Calculated properties

Formula	Case	Functional	Remark	Chain tilt θt away from the perpendicular to the surface [deg]
clean rutile GeO2(110) slab	ordered monolayer of the amine C12H27N (R-NH2 → RNH2*, R = dodecyl), 2.8 molecules/nm², 1 per cell	rev-vdW-DF2	this kind of calculation missed its lab check; sensitive to the slab's thickness; such tilts were far too large	61
bare Rh(111) surface	ordered monolayer of the amine C6H7N (R-NH2 → RNH2*, R = phenyl), 3.22 molecules/nm², 1 per cell	rev-vdW-DF2	this kind of calculation missed its lab check; such tilts were far too large	46
bare Ag(111) surface	ordered monolayer of the sulfonic acid C12H26O3S (R-SO3H → RSO3* + ½ H2, R = dodecyl), 4.63 molecules/nm², 1 per cell	rev-vdW-DF2	this kind of calculation missed its lab check; such tilts were far too large	37
bare Pd(111) surface	ordered monolayer of the phosphonic acid C18H39O3P (R-PO(OH)2 → RPO3H* + ½ H2, R = octadecyl), 5.09 molecules/nm², 1 per cell	rev-vdW-DF2	this kind of calculation missed its lab check; r2SCAN+rVV10's magnetism here may be an artefact; such tilts were far too large	32
unmodified ZrN (100) surface	ordered monolayer of the thiol C18H38S (R-SH → RS* + ½ H2, R = octadecyl), 3.18 molecules/nm², 1 per cell	rev-vdW-DF2	this kind of calculation missed its lab check; such tilts were far too large	57
clean β-Ga2O3(010)	ordered monolayer of the carboxylic acid C7H6O2 (R-COOH → RCOO* + H*, R = phenyl, H* on a surface anion), 1.46 molecules/nm², 1 per cell	rev-vdW-DF2	this kind of calculation missed its lab check; such tilts were far too large	50
clean rutile SnO2(110) slab	ordered monolayer of the alcohol C12H26O (R-OH → RO* + H*, R = dodecyl, H* on a surface anion), 2.33 molecules/nm², 1 per cell	rev-vdW-DF2	this kind of calculation missed its lab check; sensitive to the slab's thickness; such tilts were far too large	66
bare tetragonal SrTiO3(001), SrO-ended	ordered monolayer of the alcohol C18H38O (R-OH → RO* + H*, R = octadecyl, H* on a surface anion), 3.3 molecules/nm², 1 per cell	rev-vdW-DF2	this kind of calculation missed its lab check; such tilts were far too large	55
bare Ni(111) surface	ordered monolayer of the thiol C11H24S (R-SH → RS* + ½ H2, R = undecyl), 4.81 molecules/nm², 1 per cell	rev-vdW-DF2	this kind of calculation missed its lab check; such tilts were far too large	35
unmodified TiN (100) surface	ordered monolayer of the alcohol C4H10O (R-OH → RO* + ½ H2, R = butyl), 3.74 molecules/nm², 1 per cell	rev-vdW-DF2	this kind of calculation missed its lab check; such tilts were far too large	65
bare (0001) surface of α-Al2O3	ordered monolayer of the carboxylic acid C12H25NO2 (R-COOH → RCOO* + H*, R = 11-aminoundecyl, H* on a surface anion), 5.11 molecules/nm², 1 per cell	rev-vdW-DF2	this kind of calculation missed its lab check; such tilts were far too large	31
unmodified GaN (10-10) surface	ordered monolayer of the phosphonic acid C6H7O3P (R-PO(OH)2 → RPO3H* + H*, R = phenyl, H* on a surface anion), 3.04 molecules/nm², 1 per cell	rev-vdW-DF2	this kind of calculation missed its lab check; such tilts were far too large; protons moved, so the layer isn't quite the equation's product	22